First-principles data

Sc$_{2}$Ir$_{3}$Rh$_{3}$B$_{4}$ in No. 10; GGA-PBEsol; average DOS within approximately ±0.4 eV of the Fermi level 0.421 states/eV per atom
CaCuO2 in P4/mmm; N12; average DOS within approximately ±0.4 eV of the Fermi level 0.187 states/eV per atom
MnFe2Pt2Ni5 in P4/mmm, Au substituting for Ni (next to 4 Fe, 4 Ni and 4 Pt), 10% Au; r2SCAN meta-GGA; average DOS within approximately ±0.4 eV of the Fermi level 0.869 states/eV per atom; spin polarization P close to the Fermi level -53.39 %; cell spin magnetic moment 27.36 Bohr magnetons; maximum atom-resolved spin moment 3.778 Bohr magnetons
LiO$_{8}$ in No. 2; optB88-vdW; average DOS within approximately ±0.4 eV of the Fermi level 0.312 states/eV per atom
BaMn2PAs in I4mm, Ge substituting for As, 1 in 5; r2SCAN+rVV10 (remark: doubtful: it relaxed to a cell whose proportions differ from the given one's by over 8%); average DOS within approximately ±0.4 eV of the Fermi level 0.576 states/eV per atom; spin polarization P close to the Fermi level -24.23 %; cell spin magnetic moment 41.7 Bohr magnetons; maximum atom-resolved spin moment 3.994 Bohr magnetons
Nb$_{3}$NiS$_{6}$ in No. 182, substitutional Mn impurity at the Ni site (Mn$_{\mathrm{Ni}}$), 1 out of 4; GGA-PBEsol; average DOS within approximately ±0.4 eV of the Fermi level 0.517 states/eV per atom; spin polarization P close to the Fermi level 4.13 %; cell spin magnetic moment 3.698 Bohr magnetons; maximum atom-resolved spin moment 0.692 Bohr magnetons
Ca$_{2}$Pd$_{3}$Ag in No. 166, neutral Ag-site vacancy (V$_{\mathrm{Ag}}$), 24-atom simulation cell; GGA-PBEsol; average DOS within approximately ±0.4 eV of the Fermi level 0.443 states/eV per atom
BaPd$_{6}$Ge$_{4}$ in No. 187, substitutional In impurity at the Ge site (In$_{\mathrm{Ge}}$) (9-fold site), 1 out of 12; OFR2; average DOS within approximately ±0.4 eV of the Fermi level 0.418 states/eV per atom
TaNbCo$_{3}$Cu in No. 38, substitutional W impurity at the Ta site (W$_{\mathrm{Ta}}$), 1 out of 6; r2SCAN+SOC; average DOS within approximately ±0.4 eV of the Fermi level 1.230 states/eV per atom
Hf5ZrN5 in C2/m, neutral O interstitial, 44-atom cell; HSE12; average DOS within approximately ±0.4 eV of the Fermi level 0.258 states/eV per atom
W2MoSiC4 in P3m1, neutral C vacancy (next to 1 Mo and 3 Si), 32-atom cell; HISS+SOC; average DOS within approximately ±0.4 eV of the Fermi level 0.325 states/eV per atom
TiSi2 in P3212; r2SCAN meta-GGA; average DOS within approximately ±0.4 eV of the Fermi level 0.381 states/eV per atom